Calculations on Co3Ir5 intermetallic (#15) with DFT-r2SCAN yield a TD-DFT optical penetration depth δp at λ = 30.4 nm of 13.3 nm, a TD-DFT optical penetration depth δp at λ = 58.4 nm of 4.2 nm, a R(30.4 nm) from TDDFT of 2.38 % and a R(58.4 nm) from TDDFT of 24.7 %. Calculations on ternary skutterudite Rh2Ge3Se3 (#148) with DFT-r2SCAN yield a total magnetic moment per atom of 0.0 μB per atom.